| crystal | space group | theory | magnetisation [T] | spin polarisation at Fermi level [%] |
|---|---|---|---|---|
| YSc₂Ga | No. 123 | r²SCAN | 0.054 | 16 |